Simulation summary

r2SCAN meta-GGA gives Y6Ir5Al7 [P63/mcm] a heat of formation of -0.98 eV/atom.
r²SCAN+rVV10 predicts that SnCuYTe3 [Cmcm, orthorhombic] has a heat of formation of -0.77 eV/atom.
r2SCAN meta-GGA predicts that InIrNbLi [F-43m, cubic] has a heat of formation of -0.52 eV/atom.
r2SCAN meta-GGA gives Ga3La2Ge [Fmmm, orthorhombic] a heat of formation of -0.85 eV/atom.
r2SCAN meta-GGA gives Al9Ir3Sr2 [C2/c, monoclinic] a heat of formation of -0.73 eV/atom.
r²SCAN+rVV10 predicts that C8H10O4 [P21/c, monoclinic] has a heat of formation of -0.44 eV/atom.
r2SCAN meta-GGA predicts that BaAuHF6 [P-1, triclinic] has a heat of formation of -2.37 eV/atom.
r2SCAN meta-GGA predicts that HoK3Si3O9 [Pmn21, orthorhombic] has a heat of formation of -2.96 eV/atom.